r²SCAN run on ordered Cs₀.₅Rb₀.₅BiH [No. 1] (remark: doubtful) finished: energy of mixing from CsBiH and RbBiH in the C2/m structure = 4.491 meV/atom